Calculated properties

[r2SCAN+rVV10] Th(PO4)I (#14): shear modulus μ = 20 GPa, Young's modulus = 48 GPa
[DFT-r2SCAN] ScVRu2 (Fm-3m): shear modulus μ = 95 GPa, Young's modulus = 247 GPa